adelite (CaMg(AsO4)(OH)): calculated and measured properties

Density. Calculations give 3.71 g/cm³ with r2SCAN meta-GGA. Experiment gives 3.73 g/cm³ (adelite) and 3.74 g/cm³ (adelite).